Compound; Space group; Case; Method; Remark; Surface energy γ [J/m^2]
magnesium hydride (MgH2); Cmce; (001) surface; r2SCAN+rVV10; -; 0.09
BeYC5; Amm2; (100) surface; r2SCAN; -; 1.26
Be2Ni2P; P-3m1; (01-11) surface, NM calculation; r2SCAN; -; 0.96
BiLiS2; I41/amd; (100) surface; r2SCAN; -; 0.21
Ni13O14; R-3; (2-1-13) surface; r2SCAN; -; 1.17
VSn5Mg5LiN12; Pc; (031) surface; r2SCAN; may be polar; 1.68
Tl2WO6Te; P213; (211) surface; r2SCAN; perhaps lowered by a distortion; 0.29
stannite-type CZTSe; -; (110) surface; r2SCAN; -; 0.45
Na4Pd2O; P4/nmm; (101) surface; r2SCAN; -; 0.48
Hg2Ge2AsP3; C2; (201) surface; r2SCAN; -; 0.55
Sn5P12S5; Pm; (001) surface; r2SCAN+rVV10; -; 0.19
germanium monoxide (GeO); P212121; (010) surface; r2SCAN; -; 0.26
SrCuSF; P4/nmm; (100) surface; r2SCAN; -; 0.69
ZnYSi; P63/mmc; (11-24) surface; r2SCAN; -; 1.39
Bi2Mg2Th; P-3m1; (01-11) surface; r2SCAN; -; 0.38
Ir2ZnSe4; Fd-3m; (111) surface; r2SCAN+rVV10; -; 1.13
Al4SiTe4; I-4; (110) surface; r2SCAN; -; 0.40
SrHg4Cd; P-6; (11-20) surface; r2SCAN; -; 0.44
Ba3MgTe2S3; P63/m; (21-30) surface; r2SCAN+rVV10; -; 0.48
Li2GeV2O8; P-4; (112) surface; r2SCAN; -; 0.72
Sn4BiPTe4; I4/m; (310) surface; r2SCAN; -; 0.24
Au7Cs3; Cmmm; (010) surface; r2SCAN+rVV10; -; 0.59
BeCs4Sb2; R-3m; (10-17) surface; r2SCAN+rVV10; -; 0.26
WBO4; Amm2; (111) surface; r2SCAN; may be polar; 0.89
HfCs2Ge2O6; R-3m; (02-21) surface; r2SCAN+rVV10; -; 1.27
double perovskite InAgCs2F6; Fm-3m; (111) surface; r2SCAN; may be polar; 0.64
Cr3Li8Si6F6; I4/mmm; (114) surface; r2SCAN; -; 0.89
SnAg3Ge3SiP6; Fmm2; (101) surface; r2SCAN+rVV10; -; 1.02
AlCo2Si2; P-3m1; (10-10) surface, NM calculation; r2SCAN; -; 1.94
Hf2SiN4; Fd-3m; (100) surface; r2SCAN; -; 1.51
TaKO2F; P3121; (02-21) surface; r2SCAN; perhaps lowered by a distortion; 0.73
tolovkite (IrSbS); P213; (201) surface; r2SCAN+D4; -; 1.76